Simulation summary

GGA-PBEsol run on Cd3Mg2ZnSe5Te [Cm, #8] finished: mixing enthalpy with respect to Cm Cd3Zn3Se5Te and Cm Cd3Mg3Se5Te = 9.681 meV atom⁻¹